{"formula": "unsupported 2-cation-layer ZrO2 (111) slab cleaved from the monoclinic P21/c phase", "case": "surface oxygen replaced by fluorine (2 F per O), 4 O exchanged per side per 49 Å²", "xc": "r2SCAN+rVV10", "remark": "not checked against measurements", "mean d(cation–F) for 1-coordinate F at the surface [Å]": 1.92, "Bader charge averaged over surface F atoms with 1 cation–F bond [e]": -0.67, "mean bond length of surface fluorine with 2 cation neighbours [Å]": 2.10, "average Bader charge of surface F_2c [e]": -0.74, "mean bond length of surface fluorine with 3 cation neighbours [Å]": 2.21, "average Bader charge of surface F_3c [e]": -0.78}
{"formula": "adsorbate-free monoclinic HfO2(001) surface", "case": "ordered monolayer of the sulfonic acid C18H38O3S (R-SO3H → RSO3* + H*, R = octadecyl, H* on a surface anion), 3.79 molecules/nm², 1 per cell", "xc": "r2SCAN+rVV10 on rev-vdW-DF2 geometries", "remark": "not checked against measurements", "average reaction energy per adsorbate (uncoated surface and gas as reference, negative = favourable) [eV]": -4.69}
{"formula": "the reaction Ni(tmeda)Cl2* → NiCl2* + tmeda* on Si-terminated NiSi2(111)", "case": "tmeda: tetramethylethylenediamine", "xc": "optB88-vdW//rev-vdW-DF2", "remark": "this method puts whole depositions too far uphill", "reaction energy with each species adsorbed separately [eV]": -0.91}
{"formula": "amorphous phase of In-Ga-Zn-O with 5:1:6 cation stoichiometry", "case": "O vacancy (charge +1; the missing O was bonded to 1 In and 3 Zn; nearest metals In at 1.6 Å, Zn at 2.0 Å, Zn at 2.2 Å, Zn at 2.6 Å and Zn at 3.0 Å)", "xc": "HSE06", "remark": "not checked against measurements; a learned potential made the glass", "ΔE vs. the mean of the q+1 and q−1 charge states (state q never stable if ΔE > 0) [eV]": 0.56}
{"formula": "the gas-phase dissociative ionization e⁻ + O3 → O2 + O⁺ + 2 e⁻", "case": "parent molecule: ozone", "xc": "ωB97M-V//ωB97X-D3(BJ)", "remark": "the double hybrid and the other functionals disagree; spin-contaminated", "Eth (thermochemical, 0 K) [eV]": 14.48}
{"formula": "Al0.25Ga0.75N with Si3N4 films on its polar faces", "case": "N atom (bonded to 3 Si at 1.68 to 1.71 Å; 3.6 Å into the amorphous Si3N4 from the interface at the N face (000-1) of Al0.25Ga0.75N) in a stack", "xc": "r2SCAN ΔSCF on HSE06 geometries", "remark": "atoms' shifts narrowly missed their lab check; one small model of the interface; includes this model's interface dipole", "N 1s binding energy shift relative to the average inside the Al0.25Ga0.75N layer [eV]": -0.13}
{"formula": "H-terminated Si(111) with one H per top-layer Si atom", "case": "etch step (*Si)GeH3 → *SiH + GeH2(g) (GeH2 leaving), 1.15 nm² supercell", "xc": "r2SCAN+rVV10", "r(Si–H) for the newly formed bond, product [Å]": 1.50}
{"formula": "ZnGaInO4", "sg": "P2/m, No. 10", "case": "interstitial fluorine atom, Ga and Zn ordered in rows, charge -1, atom: O with 2 Ga at 1.83 to 2.02 Å and 2 Zn at 2.07 to 2.08 Å, 2.4 Å from the defect", "xc": "r2SCAN", "ground-state q_Bader(O) [e]": -1.31, "defect-induced change in the Bader charge on oxygen [e]": -0.01}
{"formula": "Ti-doped t-HfO2 (P42/nmc, 12.5% Ti on cation sites)", "case": "epitaxially strained to the (001) plane of the polar phase at 0% biaxial strain, in its own lowest-energy orientation, single Hf28Ti4O64 SQS", "xc": "r2SCAN+rVV10", "remark": "the tetragonal cell is distorted, and is tetragonal only on average", "effective coordination of Ti atoms": 4.7, "mean bond distance of Ti to its bonded neighbours [Å]": 1.907, "effective coordination of Hf atoms": 6.5, "mean bond distance of Hf to its bonded neighbours [Å]": 2.118, "effective coordination of O atoms": 3.1, "mean bond distance of O to its bonded neighbours [Å]": 2.087}
{"formula": "amorphous In-Ga mixed oxide with a molar In-to-Ga ratio of 1:2", "case": "Ga atom (bonded to 5 O at 1.84 to 2.10 Å), melt-quench model no. 1, without defects", "xc": "HSE06 on r2SCAN geometries", "remark": "such values missed their lab check; a learned potential made the glass", "⁷¹Ga C_Q [MHz]": -14.3}
{"formula": "hydroxyl-terminated α-Al2O3(0001) (15.3 μ-OH/nm²)", "case": "band of the Al-O stretch of OH bonded to two Al (mixed with the bend of OH bonded to two Al; 2 modes per cell) at the reacting site after the step O-H* + O-MoF5* → (O)2MoF4* + HF (earlier: MoF6 binds at O-H and loses F as HF), 1.4 nm² surface cell", "xc": "rev-vdW-DF2", "remark": "such values missed their lab check in r2SCAN+rVV10; the product may have lower forms; less sure, as it couples to atoms that were held", "ω_harm (intensity-weighted mean) [1/cm]": 687}
{"formula": "monoclinic P21/c Hf0.5Zr0.5O2 with 6.25% cation-site Al doping and 1.56% of O sites vacant for charge compensation", "case": "epitaxially strained to the (001) plane of the polar phase at -2% biaxial strain, in its own lowest-energy orientation, single Hf15Zr15Al2O63 SQS", "xc": "r2SCAN+rVV10", "average AIM (Bader) charge of Al [e]": 2.59, "average AIM (Bader) charge of Hf [e]": 2.71, "average AIM (Bader) charge of Zr [e]": 2.67, "average AIM (Bader) charge of O [e]": -1.36}
{"formula": "reaction 3 RhCp(CO)2(g) + 8 SiH3Cl(g) → Rh3Si4(s) + 3 CpH(g) + 4 SiCl2(g) + 6 CO(g) + 21/2 H2(g)", "xc": "ωB97M(2) with measured sublimation enthalpies and rev-vdW-DF2's formation energy of the solid", "remark": "the same calculation in ωB97M-V missed its lab check", "ΔH(298 K) of reaction [eV]": 3.29}
{"formula": "bare Ru(0001)", "case": "surface Ru atom (bonded to 9 Ru, and to N of the adsorbate; 0.1 Å above the adsorbate-free surface's top heavy atom; one of 2 alike) beside intact adsorbed N2O, coverage 0.99 per nm²", "xc": "r2SCAN ΔSCF on r2SCAN+rVV10 geometries", "remark": "at best metastable, as a reacted form is lower", "Ru 3d5/2 binding energy (referenced to the Fermi level, calibrated to one measured line) [eV]": 279.82, "ΔBE(Ru 3d5/2) vs. the substrate peak [eV]": -0.17, "Ru 3d5/2 CLS in the initial-state approximation, relative to the substrate peak [eV]": -0.08, "ΔBE_final(Ru 3d5/2) vs. substrate peak [eV]": -0.09}
{"formula": "intermediate formed during F⁻-induced Sc–O scission of the Sc2O3 model cluster ScF2(H2O)-OSc(OH)2(H2O) in water", "case": "3 further explicit waters, etchant at 1 mol/L, a path on which the metal first binds the new group; at this point: with the bond whole and a new group other than water on the metal", "xc": "B3LYP-D4/C-PCM", "internuclear distance of the scissile Sc–O bond to the leaving group [Å]": 2.150}
{"formula": "gaseous SnCl3(NHMe)", "xc": "PBE0-D3(BJ)", "molecular dipole moment [D]": 2.81, "E(HOMO) [eV]": -7.75, "theoretical H-L gap [eV]": 5.37, "vibrational zero-point energy [kJ/mol]": 151.3, "S°(298 K) [J/(mol K)]": 425, "harmonic vibrational frequency of the most intense IR band [1/cm]": 497}
{"formula": "the first transition state in the aqueous cleavage of the Si-Si bond of SiH(SiH3)2-SiH3 (a cluster model of silicon) by water (helped by NH3)", "case": "3 further explicit waters, etchant at 1 mol/L, associative path; at this point: Si-O forms", "xc": "ωB97M-V/SMD//B3LYP-D4", "Wiberg bond index of the Si–Si bond to the leaving group": 0.98, "IAO atomic charge at the Si centre [e]": 0.14, "IAO partial charge of the leaving silicon atom [e]": 0.39, "Wiberg index of the developing Si···O bond": 0.20}
{"formula": "methylated amorphous SiO2 as a model for SiOCH, with 2.8 Si–CH3 nm⁻² and 1.4 OH nm⁻²", "case": "reaction O-H* + RuCp2 → O-Ru(C5H5)* + CpH (RuCp2 = bis(cyclopentadienyl)ruthenium), surface cell area 1.45 nm²", "xc": "optB88-vdW//r2SCAN+rVV10", "remark": "r2SCAN+rVV10 missed its lab check on barriers; a lower path may exist; one patch of a glass that a learned potential made; the slab may have a lower form", "surface reaction barrier starting from the adsorbed state [eV]": 1.95, "transition-state level, with the zero of energy at the separated reactants [eV]": 1.05}
{"formula": "bare TiN(100)", "case": "reaction SiMe3(NMe2) → SiMe3* + NMe2* (SiMe3(NMe2) = (dimethylamino)trimethylsilane), 1.16 nm² cell", "xc": "r2SCAN+rVV10", "dTS(Si–N) of the bond cleaved in the reaction [Å]": 1.97, "lower limit on the imaginary-mode wavenumber at the TS [1/cm]": 139}
{"formula": "gaseous P(SiH3)2", "case": "name: bis(silyl)phosphorus", "xc": "binary-encounter-Bethe (BEB) theory on Hartree-Fock orbitals with an ωB97M-V threshold", "remark": "not checked against measurements", "electron-impact total ionization cross section (TICS) at 70 eV [Å²]": 12.5, "electron-impact total ionization cross section (TICS) at 100 eV [Å²]": 11.5, "electron-impact total ionization cross section (TICS) at 200 eV [Å²]": 8.40, "electron-impact total ionization cross section (TICS) at 500 eV [Å²]": 4.61, "electron-impact total ionization cross section (TICS) at 1000 eV [Å²]": 2.72}
{"formula": "β-Si3N4(0001) with 6.0 OH and 6.0 NH per nm²", "case": "Si atom (in C3H9Si; bonded to 3 C, and to O of the surface) of the adsorbed product of the step O-H* + SiMe3(NMe2) → O-SiMe3* + HNMe2, coverage 0.67 per nm²", "xc": "r2SCAN ΔSCF on r2SCAN+rVV10 geometries", "remark": "its lab check passed, but had no case like this; the surface is metastable, as it has a lower form; the product may have lower forms", "Si 2p3/2 binding energy (referenced to the vacuum level of the adsorbate-free surface, calibrated to one measured line) [eV]": 106.50, "ΔBE(Si 2p3/2) vs. the substrate peak [eV]": -0.59, "Si 2p3/2 CLS in the initial-state approximation, relative to the substrate peak [eV]": -1.22, "ΔBE_final(Si 2p3/2) vs. substrate peak [eV]": 0.63}
{"formula": "hydrogenated amorphous silicon nitride (SiN:H) with 20% H (modelled as Si44N62H26)", "case": "reaction Si-H + H2 → Si-H + H2 of one molecule with one Si-H bond, at one 1.48 Å bond picked as typical, with the attacked Si bonded to 1 H and 3 N, and the leaving H to 1 Si", "xc": "PBE0-D3(BJ) on r2SCAN+rVV10 geometries", "remark": "the same calculation in r2SCAN+rVV10 missed its lab check on reaction energies; the glass is a bond-switching model; an exchange, so it measures only a rearrangement of the glass", "ΔEr (free gas + empty glass → reacted glass + free gaseous byproduct, < 0 if favorable) [eV]": 0.00}
{"formula": "amorphous In-Zn oxide (In:Zn = 1:1)", "case": "O atom (bonded to 2 In and 1 Zn at 1.92 to 2.14 Å), defect-free, quenched sample 1", "xc": "r2SCAN with semicore states", "remark": "such values missed their lab check; a learned potential made the glass", "NQCC C_Q for ¹⁷O [MHz]": 4.48}
{"formula": "gaseous FeMe", "case": "name: methyliron", "xc": "ωB97X-D3(BJ)", "Hirshfeld charge q(Fe) [e]": 0.18, "Hirshfeld charge of the methyl ligand [e]": -0.18, "Hirshfeld ρs(Fe)": 2.97, "Hirshfeld spin population on the methyl ligand": 0.03}
{"formula": "OH-terminated a-MoO3 (4.1 OH/nm²) as a model for molybdenum native oxide", "case": "reaction HfCp(NMe2)3 → Hf(C5H5)(NMe2)2* + NMe2* (HfCp(NMe2)3 = (cyclopentadienyl)tris(dimethylamido)hafnium), surface cell area 1.46 nm²", "xc": "r2SCAN+rVV10", "remark": "one patch of a glass that a learned potential made", "dTS(Hf–O) of the bond formed in the reaction [Å]": 2.09, "dTS(N–Mo) of the bond formed in the reaction [Å]": 2.08, "dTS(Hf–N) of the bond cleaved in the reaction [Å]": 2.95, "lower limit on the imaginary-mode wavenumber at the TS [1/cm]": 81}
{"formula": "Al-terminated θ-CuAl2(110)/Al2-terminated θ-CuAl2(110) interface with 8.2 × 10¹⁴ O atoms/cm²", "case": "from bottom to top, no twist between close-packed directions", "xc": "PBEsol", "remark": "the same calculation in r2SCAN missed its lab check; an idealized interface; the parted faces rebuild", "W_sep,min [J/m²]": 1.98}
{"formula": "single sulfur solute atom on a substitutional site 5.2 Å below the (110) surface of rhodium", "xc": "r2SCAN+rVV10 on rescaled rev-vdW-DF2 geometries", "remark": "the same calculation in rev-vdW-DF2 missed its lab check on pure metals", "formation energy of substitutional S on the Rh site relative to H2S(g) − H2(g) and Rh(s) [eV]": 0.93}
{"formula": "gaseous InH3(PMe3)", "case": "name: trihydrido(trimethylphosphine)indium", "xc": "ωB97M-V without VV10//ωB97X-D3(BJ)", "remark": "not checked against measurements", "mean static electronic polarizability volume α′ [Å^3]": 16.5}
{"formula": "RhCl(PF3)2 + Zn(C2H5)2 → Rh(C2H5)(PF3)2 + Zn(C2H5)Cl (gas-phase ligand exchange)", "xc": "PBE0-D3(BJ)//ωB97X-D3(BJ)", "remark": "not checked against measurements", "enthalpy of reaction at 298 K [kJ/mol]": -97.8}
{"formula": "Ge-I", "case": "substitutional selenium, spin magnetic moments of 0 and 1 μB in charge states +2 and +1, respectively", "xc": "DD-r2SCAN", "remark": "such values missed their lab check", "ΔE_rel at q = +2, initial geometry q = +1 [eV]": 0.02, "HR factor, q = +2, starting at the q = +1 geometry": 1.2, "energy of the effective phonon mode at charge +2, 1D configuration coordinate for the +2/+1 transition [meV]": 20, "ΔE_rel at q = +1, initial geometry q = +2 [eV]": 0.02, "HR factor, q = +1, starting at the q = +2 geometry": 1.2, "energy of the effective phonon mode at charge +1, 1D configuration coordinate for the +2/+1 transition [meV]": 20}
{"formula": "pristine iridium (111) substrate", "case": "I atom (bonded to Hf, and to Ir of the surface; one of 3 alike) of intact adsorbed HfI4, surface concentration Γ = 0.98 nm⁻²", "xc": "PBEsol ΔSCF on r2SCAN+rVV10 geometries", "remark": "not checked against measurements; partly dissociated, with a bond stretched by over 18%; at best metastable, as a reacted form is lower", "I 3d5/2 core-level shift (CLS) from I bound to Hf in gas-phase HfI4 after conversion to the vacuum scale by adding the adsorbate-free surface's work function [eV]": -1.07}
{"formula": "gas-phase reaction ZnH(NiPr2) → Zn + HNiPr2", "xc": "transition-state theory on r2SCAN-D4//PBE0-D3(BJ)", "remark": "not checked against measurements", "base-10 logarithm of the high-pressure limiting rate constant (in s⁻¹) at 200 °C": -13.1, "base-10 logarithm of the high-pressure limiting rate constant (in s⁻¹) at 300 °C": -8.5, "base-10 logarithm of the high-pressure limiting rate constant (in s⁻¹) at 400 °C": -5.2}